First-principles data

At the r2SCAN with independent particles and HSE06's gap level, monoclinic SnWO4 [P2/c] shows an ε_∞ (IPA) of 4.92, a V-number of 14.2, a variation of the optical absorption onset with polarisation of 0.23 eV, a theoretical maximum solar cell efficiency for a film 500 nm thick of 2.9 % and an abs. coeff. (589 nm) of 0.00 per μm. At the r2SCAN+rVV10 with independent particles and r2SCAN+rVV10's gap level, cubic K2NiCl6 [Fm-3m] shows an ε_∞ (IPA) of 5.92 and a variation of the optical absorption onset with polarisation of 0.00 eV. At the an independent-particle absorption spectrum (r2SCAN+rVV10, shifted to HSE06's gap) level, Rb4BeP2 [R-3m] shows an ε_∞ (IPA) of 4.51, a variation of the optical absorption onset with polarisation of 0.06 eV and a calculated optical absorption edge minus bandgap of 0.78 eV. At the r2SCAN+rVV10 with independent particles and r2SCAN+rVV10's gap level, orthorhombic BaPdS2 [Cmcm] shows an ε_∞ (IPA) of 8.23 and a variation of the optical absorption onset with polarisation of 0.26 eV. According to r2SCAN with independent particles and HSE06's gap, Sr2MgWO6 [I4/m] has an ε_∞ (IPA) of 4.17, a V-number of 26.5, a variation of the optical absorption onset with polarisation of 0.01 eV, a theoretical maximum solar cell efficiency for a film 500 nm thick of 0.0 % and an abs. coeff. (589 nm) of 0.00 per μm. According to r2SCAN with independent particles and HSE06's gap, triclinic Hg6(PF6)Te4F3 [P1] has an ε_∞ (IPA) of 3.98, a V-number of 12.6, a variation of the optical absorption onset with polarisation of 0.36 eV and an abs. coeff. (589 nm) of 0.00 per μm. According to r2SCAN with independent particles and r2SCAN's gap, trigonal BaGaGeH [P3m1] has an ε_∞ (IPA) of 15.67 and a variation of the optical absorption onset with polarisation of 0.69 eV. At the r2SCAN+rVV10 with independent particles and HSE06's gap level, BaNiO2 [Cmcm] shows an ε_∞ (IPA) of 4.54, a variation of the optical absorption onset with polarisation of 0.65 eV, a theoretical maximum solar cell efficiency for a film 500 nm thick of 6.2 % and an abs. coeff. (589 nm) of 0.00 per μm. At the r2SCAN+rVV10 with independent particles and HSE06's gap level, orthorhombic K2Te2Se [Immm] shows an ε_∞ (IPA) of 12.32, a variation of the optical absorption onset with polarisation of 1.08 eV, a theoretical maximum solar cell efficiency for a film 500 nm thick of 18.9 % and an abs. coeff. (589 nm) of 67.01 per μm. According to r2SCAN with independent particles and r2SCAN's gap, chalcopyrite CdSnP2 has an ε_∞ (IPA) of 10.94 and a variation of the optical absorption onset with polarisation of 0.10 eV. In the lab, it shows an electronic permittivity of 10 (chalcopyrite, 300 K, unpolarized, infrared). According to r2SCAN+rVV10 with independent particles and HSE06's gap, orthorhombic In4Te3 [Pnnm] has an ε_∞ (IPA) of 16.33, a variation of the optical absorption onset with polarisation of 0.55 eV, a theoretical maximum solar cell efficiency for a film 500 nm thick of 12.6 % and an abs. coeff. (589 nm) of 33.86 per μm. According to r2SCAN with independent particles and r2SCAN's gap, ilmenite NaBiO3 [R-3] has an ε_∞ (IPA) of 4.48 and a variation of the optical absorption onset with polarisation of 0.12 eV.